gaseous Ti(NMe2)2(OH)2⁺ (doublet, cation of: bis(dimethylamido)dihydroxotitanium) was studied in ωB97X-D3(BJ), where its highest Hirshfeld spin population ρ_spin on a single NMe₂ ligand equals 0.79 and its Hirshfeld spin population per hydroxo ligand equals 0.01.
Within ωB97X-D3(BJ), gaseous Si(NMe2)2(OMe) (name: bis(dimethylamido)(methoxo)silicon) is found to have a highest Hirshfeld spin population ρ_spin on a single NMe₂ ligand of 0.13 and a Hirshfeld spin population of the methoxide ligand of 0.10.
gaseous Hf(NMe2)3(OEt)⁺ (doublet, cation of: tris(dimethylamido)(ethoxo)hafnium) was studied in ωB97X-D3(BJ), where its highest Hirshfeld spin population ρ_spin on a single NMe₂ ligand equals 0.92 and its net Hirshfeld spin of the OC2H5 fragment equals 0.00.